Calculated properties

RuO2 (Pa-3, no. 205), (110) facet, d_slab = 5.1 Å | PBEsol | work function 4.85 eV; vs experimental value: RuO2 (P42/mnm): work function = 5 eV (approximate, electrode)
TiP-type HfAs, (11-20) facet, d_slab = 9.4 Å | PBEsol | work function 4.03 eV
CaZrSi2, (010)-oriented slab, thickness: approx. 8 Å, indexing: ordered cell, substitution: La for outermost Ca | PBE | work function 3.31 eV
MnNiAgGa (P4mm), (110) surface, 6.1 Å film | PBE | work function 4.30 eV
TiVCo2Si2 (Pmn21), (100) surface, 3.6 Å film | r2SCAN | work function 4.63 eV
BaSn5, (11-20) film, about 8 Å thick, with Pb for the outermost Sn | PBEsol | work function 3.69 eV
In, (001)-oriented slab, ~13 Å thick, outermost In replaced by Pd | PBE | work function 4.15 eV
TiIrSi2, (100)-oriented slab, roughly 8 angstroms thick, using the ordered phase's crystallographic axes | r2SCAN | work function 4.76 eV